compound & space group & theory & result \\
\hline
C30H18N4O6 & P1, no. 1 & r²SCAN with spin–orbit coupling & spin splitting of the valence band 0.00 meV; energy separation of the spin-split conduction bands 0.00 meV \\
Cl1 F6 Rb2 Sb1 & C2/m, no. 12 & r²SCAN with spin–orbit coupling & spin splitting of the valence band 0.00 meV; VB spin-splitting coefficient α 0.00 eV Å; energy separation of the spin-split conduction bands 0.00 meV; spin-splitting coefficient α for conduction electrons 0.00 eV Å \\
La1 O6 Pa1 Ra2 & C2/m, no. 12 & r²SCAN with spin–orbit coupling & spin splitting of the valence band 0.00 meV; VB spin-splitting coefficient α 0.00 eV Å; energy separation of the spin-split conduction bands 0.00 meV; spin-splitting coefficient α for conduction electrons 0.00 eV Å \\
Cl2 F4 Na1 V1 & C2/m, no. 12 & r²SCAN with spin–orbit coupling & spin splitting of the valence band 0.00 meV; VB spin-splitting coefficient α 0.00 eV Å; energy separation of the spin-split conduction bands 0.00 meV; spin-splitting coefficient α for conduction electrons 0.00 eV Å \\
Cd[B(OH)4]2·2H2O & P2/c, no. 13 & r²SCAN with spin–orbit coupling & spin splitting of the valence band 0.00 meV; VB spin-splitting coefficient α 0.00 eV Å; energy separation of the spin-split conduction bands 0.00 meV; spin-splitting coefficient α for conduction electrons 0.00 eV Å \\
elemental boron (B) & Pnnm, no. 58 & r²SCAN with spin–orbit coupling & spin splitting of the valence band 0.00 meV; VB spin-splitting coefficient α 0.00 eV Å; energy separation of the spin-split conduction bands 0.00 meV; spin-splitting coefficient α for conduction electrons 0.00 eV Å \\
C26H20B2F8N8Pd & P-1, no. 2 & r²SCAN with spin–orbit coupling & spin splitting of the valence band 0.00 meV; VB spin-splitting coefficient α 0.00 eV Å; energy separation of the spin-split conduction bands 0.00 meV; spin-splitting coefficient α for conduction electrons 0.00 eV Å \\
In2 Sn1 Te4 Th1 & P2/m, no. 10 & r²SCAN with spin–orbit coupling & spin splitting of the valence band 0.00 meV; VB spin-splitting coefficient α 0.00 eV Å; energy separation of the spin-split conduction bands 0.00 meV; spin-splitting coefficient α for conduction electrons 0.00 eV Å \\
Cl6 Cs1 Rb1 Zr1 & P-31c, no. 163 & r²SCAN with spin–orbit coupling & spin splitting of the valence band 0.00 meV; VB spin-splitting coefficient α 0.00 eV Å; energy separation of the spin-split conduction bands 0.00 meV; spin-splitting coefficient α for conduction electrons 0.00 eV Å \\
molybdic anhydride (MoO3) & Pc, no. 7 & r²SCAN with spin–orbit coupling & spin splitting of the valence band 0.00 meV; energy separation of the spin-split conduction bands 0.00 meV; spin-splitting coefficient α for conduction electrons 0.09 eV Å \\
zirconium disulphide (ZrS2) & I4/m, no. 87 & r²SCAN with spin–orbit coupling & spin splitting of the valence band 0.00 meV; VB spin-splitting coefficient α 0.00 eV Å; energy separation of the spin-split conduction bands 0.00 meV; spin-splitting coefficient α for conduction electrons 0.00 eV Å \\
Ba1 H1 S2 Sc1 & P4/mmm, no. 123 & r²SCAN with spin–orbit coupling & spin splitting of the valence band 0.00 meV; VB spin-splitting coefficient α 0.00 eV Å; energy separation of the spin-split conduction bands 0.00 meV; spin-splitting coefficient α for conduction electrons 0.00 eV Å \\
Ga2 O9 Y4 & P21/c, no. 14 & r²SCAN with spin–orbit coupling & spin splitting of the valence band 0.00 meV; VB spin-splitting coefficient α 0.00 eV Å; energy separation of the spin-split conduction bands 0.00 meV; spin-splitting coefficient α for conduction electrons 0.00 eV Å \\
Br6 Pd1 Zn1 & C2/m, no. 12 & r²SCAN with spin–orbit coupling & spin splitting of the valence band 0.00 meV; VB spin-splitting coefficient α 0.00 eV Å; energy separation of the spin-split conduction bands 0.00 meV; spin-splitting coefficient α for conduction electrons 0.00 eV Å \\
F2 Ga1 & C2/c, no. 15 & r²SCAN with spin–orbit coupling & spin splitting of the valence band 0.00 meV; VB spin-splitting coefficient α 0.00 eV Å; energy separation of the spin-split conduction bands 0.00 meV; spin-splitting coefficient α for conduction electrons 0.00 eV Å \\
Ba3 Br2 O5 Sc2 & I4/mmm, no. 139 & r²SCAN with spin–orbit coupling & spin splitting of the valence band 0.00 meV; VB spin-splitting coefficient α 0.00 eV Å; energy separation of the spin-split conduction bands 0.00 meV; spin-splitting coefficient α for conduction electrons 0.00 eV Å \\
C1 Cs1 O1 & I4/mmm, no. 139 & r²SCAN with spin–orbit coupling & spin splitting of the valence band 0.00 meV; VB spin-splitting coefficient α 0.00 eV Å; energy separation of the spin-split conduction bands 0.00 meV; spin-splitting coefficient α for conduction electrons 0.00 eV Å \\
C18H42O2OsP2 & P-1, no. 2 & r²SCAN with spin–orbit coupling & spin splitting of the valence band 0.00 meV; VB spin-splitting coefficient α 0.00 eV Å; energy separation of the spin-split conduction bands 0.00 meV; spin-splitting coefficient α for conduction electrons 0.00 eV Å \\
LiClO4·3H2O & P63mc, no. 186 & r²SCAN with spin–orbit coupling & spin splitting of the valence band 0.00 meV; energy separation of the spin-split conduction bands 0.00 meV \\
Ag1 Ga5 S8 & P-42m, no. 111 & r²SCAN with spin–orbit coupling & spin splitting of the valence band 0.00 meV; energy separation of the spin-split conduction bands 0.00 meV \\
Cu1 S2 Sc1 Se1 Sr1 & Cmcm, no. 63 & r²SCAN with spin–orbit coupling & spin splitting of the valence band 0.00 meV; VB spin-splitting coefficient α 0.00 eV Å; energy separation of the spin-split conduction bands 0.00 meV; spin-splitting coefficient α for conduction electrons 0.00 eV Å \\
ordered WTe1.5Se0.5 & P-6m2, no. 187 & r²SCAN with spin–orbit coupling & spin splitting of the valence band 22 meV; energy separation of the spin-split conduction bands 17 meV \\
Br3 In1 Rb2 & C2/c, no. 15 & r²SCAN with spin–orbit coupling & spin splitting of the valence band 0.00 meV; VB spin-splitting coefficient α 0.00 eV Å; energy separation of the spin-split conduction bands 0.00 meV; spin-splitting coefficient α for conduction electrons 0.00 eV Å \\
AgHg2I & R3m & r²SCAN with spin–orbit coupling & spin splitting of the valence band 0.00 meV; energy separation of the spin-split conduction bands 190 meV \\
Na4UO2(CO3)3 & Cc & r²SCAN with spin–orbit coupling & spin splitting of the valence band 10 meV; VB spin-splitting coefficient α 0.08 eV Å; energy separation of the spin-split conduction bands 1 meV \\
Cs2 S3 Si1 & C2/m, no. 12 & r²SCAN with spin–orbit coupling & spin splitting of the valence band 0.00 meV; VB spin-splitting coefficient α 0.00 eV Å; energy separation of the spin-split conduction bands 0.00 meV; spin-splitting coefficient α for conduction electrons 0.00 eV Å \\
Ag1 F7 Tl2 & Cmmm, no. 65 & r²SCAN with spin–orbit coupling & spin splitting of the valence band 0.00 meV; VB spin-splitting coefficient α 0.00 eV Å; energy separation of the spin-split conduction bands 0.00 meV; spin-splitting coefficient α for conduction electrons 0.00 eV Å \\
K2GaSbBr6 & R3 & r²SCAN with spin–orbit coupling & spin splitting of the valence band 0.00 meV; VB spin-splitting coefficient α 0.32 eV Å; split-off gap in the conduction band 0.45 eV; energy separation of the spin-split conduction bands 45 meV; spin-splitting coefficient α for conduction electrons 0.91 eV Å \\
Ca4 Pb1 Po5 & I4/mmm, no. 139 & r²SCAN with spin–orbit coupling & spin splitting of the valence band 0.00 meV; VB spin-splitting coefficient α 0.00 eV Å; energy separation of the spin-split conduction bands 0.00 meV; spin-splitting coefficient α for conduction electrons 0.00 eV Å \\
Sb3 Sc1 Sr3 & P21/c, no. 14 & r²SCAN with spin–orbit coupling & spin splitting of the valence band 0.00 meV; VB spin-splitting coefficient α 0.00 eV Å; energy separation of the spin-split conduction bands 0.00 meV; spin-splitting coefficient α for conduction electrons 0.00 eV Å \\
C8H6BrCl3O & P-1, no. 2 & r²SCAN with spin–orbit coupling & spin splitting of the valence band 0.00 meV; VB spin-splitting coefficient α 0.00 eV Å; energy separation of the spin-split conduction bands 0.00 meV; spin-splitting coefficient α for conduction electrons 0.00 eV Å \\
aluminium orthophosphate (AlPO4) & P63mc, no. 186 & r²SCAN with spin–orbit coupling & spin splitting of the valence band 0.00 meV; energy separation of the spin-split conduction bands 0.00 meV \\